DFT results

With r2SCAN, we obtain for Li₃Fe₁₃Co₃₂Sn₁₄P₂ (P4̄m2) a maximum on-site magnetic moment of 3.14 μB, a J_s of 1.09 T, an absolute value of the spin polarization at E_F of 97 % and an energy gain of the FM state over the most stable alternative spin configuration of 32 meV per magnetic atom. Calculations on NaSr₉V₆O₂₅ (sodium strontium vanadium oxide) (P3) with r2SCAN+U (remark: the magnetic order is undecided) yield a maximum on-site magnetic moment of 0.89 μB, a J_s of 0.02 T and an energy gain of the FM state over the most stable alternative spin configuration of 0.0 meV per magnetic atom. Calculations on KCa₁₃Sb₇ (potassium calcium antimonide) (P4/nmm) with r2SCAN+rVV10 yield a maximum on-site magnetic moment of 0.10 μB, a J_s of 0.00 T and an energy gain of the FM state over the most stable alternative spin configuration of 17 meV per magnetic atom. Calculations on Mg7Co2O9 (Fm-3m) with HSE06 (remark: the magnetic order is undecided) yield a maximum on-site magnetic moment of 2.62 μB, a J_s of 0.00 T and an energy gain of the FM state over the most stable alternative spin configuration of -9 meV per magnetic atom. Calculations on the Sc-Al compound ScAl (Pm3̄m) with PBEsol yield a maximum on-site magnetic moment of 0.43 μB, a J_s of 0.02 T and an absolute value of the spin polarization at E_F of 4 %. Calculations on Sr₈GaV₃O₁₆ (strontium gallium vanadium oxide) (C2/m) with r2SCAN+U (remark: the magnetic order is undecided) yield a maximum on-site magnetic moment of 0.76 μB, a J_s of 0.06 T and an energy gain of the FM state over the most stable alternative spin configuration of 0.0 meV per magnetic atom. Calculations on the Co-Pt compound Co₅Pt₄ (I4/mmm) with r2SCAN yield a maximum on-site magnetic moment of 2.20 μB, a J_s of 1.14 T, an absolute value of the spin polarization at E_F of 57 % and an energy gain of the FM state over the most stable alternative spin configuration of 22 meV per magnetic atom. With r2SCAN, we obtain for Gd₃ErTi₄O₁₄ (gadolinium erbium titanium oxide) (R3̄m) (remark: 4f moments left out; the magnetic order is undecided) a maximum on-site magnetic moment of 6.82 μB, a J_s of 0.31 T and an energy gain of the FM state over the most stable alternative spin configuration of -2 meV per magnetic atom. With r2SCAN, we obtain for Nb12N13 (P63/m) (remark: the magnetic order is undecided) a maximum on-site magnetic moment of 0.07 μB, a J_s of 0.04 T, an absolute value of the spin polarization at E_F of 2 % and an energy gain of the FM state over the most stable alternative spin configuration of 0.0 meV per magnetic atom. With r2SCAN, we obtain for the Mo-Fe-Sn compound MoFe₆Sn₄ (I4/mmm) a maximum on-site magnetic moment of 2.85 μB, a J_s of 0.00 T, an absolute value of the spin polarization at E_F of 0.00 % and an energy gain of the FM state over the most stable alternative spin configuration of -8 meV per magnetic atom. Calculations on VF₄ (vanadium tetrafluoride) (C2/c) with r2SCAN+U+rVV10 yield a maximum on-site magnetic moment of 0.75 μB, a J_s of 0.00 T and an energy gain of the FM state over the most stable alternative spin configuration of -10 meV per magnetic atom. Calculations on Na15W4O20 (P-1) with r2SCAN+U (remark: the magnetic order is undecided) yield a maximum on-site magnetic moment of 0.61 μB, a J_s of 0.02 T and an energy gain of the FM state over the most stable alternative spin configuration of 0.0 meV per magnetic atom.